Calculated properties

Q: What does transition-state theory on r2SCAN+rVV10 (no better than guessing on published processes) give for the initial uptake of bis(ethylbenzene)molybdenum after the inhibitor ethanol (100 Pa; a full layer wherever it stays) on bare TiN(100) vs. amorphous SiO2 (4.1 OH nm⁻²) (gas-phase precursor at a pressure of 10 Pa) (remark: this method missed its lab check on sticking probabilities; first steps on ideal surfaces, not a film's selectivity; one patch of a glass that a learned potential made; the limits are for a further step that takes 1 s or no time; the slab has a lower form; this approach missed its lab check on selectivity; uptake on SiO2 is rough; uptake on TiN(100) is rough)?
A: The log₁₀ of uptake rate on TiN(100) over SiO2 (lower limit, 150 °C) is -19.7, the log₁₀ of uptake rate on TiN(100) over SiO2 (lower limit, 250 °C) is -15.8, the log₁₀ of uptake rate on TiN(100) over SiO2 (lower limit, 350 °C) is -13.1, the upper bound on log10(r_TiN(100)/r_SiO2) at 150 °C is -18.2, the upper bound on log10(r_TiN(100)/r_SiO2) at 250 °C is -12.0 and the upper bound on log10(r_TiN(100)/r_SiO2) at 350 °C is -7.7.